Computed values

r²SCAN+rVV10 run on NH2 adsorbed on bare Al(111), coverage 0.91 per nm², intact (remark: some Bader basins are ill defined) finished: sum of the net atomic Bader charges over the adsorbate = -0.93 e
rev-vdW-DF2 run on H adatom on Mo(110) precovered with 1.7 C6H6 per nm², A = 1.75 nm² finished: Bader net charge Q_ads = -0.47 e, change in work function due to adsorption = 0.04 eV, highest harmonic vibrational frequency of the adsorbate = 1148 1/cm